Calculated properties

Formula & Symmetry & Case & Functional & Remark & Surface energy [J/m²] \\
\hline
Al$_3$Ga$_2$As$_5$(100) & I$\bar{4}$m2, no. 119 & 4.1 Å thick & PBE & - & 0.52 \\
GaAuTe$_2$(11$\bar{2}$0) & R3m, no. 160 & 8.9 Å thick & MACE-MPA-0 (machine-learned potential) & - & 0.06 \\
InMg(110) & P4/mmm, no. 123 & 18.3 Å thick & PET-MAD-S 1.6 (machine-learned potential) & - & 0.62 \\
PbGeSi$_4$(11$\bar{2}$0) & P3m1, no. 156 & 4.1 Å thick & r2SCAN & doubtful: it includes the strain energy of another functional's geometry & 0.92 \\
SnGeSTe & Cm & (010) surface, 8.4 Å film & PET-OMat-S (machine-learned potential) & - & 0.21 \\
PbSb2O6-type CaSb$_2$O$_6$(11$\bar{2}$0) & P$\bar{3}$1m, no. 162 & 10.6 Å thick & r2SCAN+D4 & doubtful: it includes the strain energy of another functional's geometry & 1.62 \\
Hg$_5$S$_4$Se(100) & I$\bar{4}$m2, no. 119 & 6.3 Å thick & MACE-MPA-0+D3(BJ) (machine-learned potential) & - & 0.37 \\
CoAl4 & I4/m & (001) surface, 7.5 Å film & optB88-vdW & doubtful: it includes the strain energy of another functional's geometry & 0.90 \\
rutile VO$_2$(001) & - & 5.7 Å thick & SevenNet-0 (machine-learned potential) & - & 0.97 \\
CdZnO2 & P3m1 & (11-20) surface, 8.4 Å film & MACE-MPA-0 (machine-learned potential) & - & 0.60 \\
Al$_4$Ba(100) & I4/mmm, no. 139 & 11.3 Å thick & MACE-MPA-0 (machine-learned potential) & - & 0.73 \\
Zn$_2$SrSb$_2$(11$\bar{2}$0) & P$\bar{3}$m1, no. 164 & 4.5 Å thick & r2SCAN & doubtful: it includes the strain energy of another functional's geometry & 0.45 \\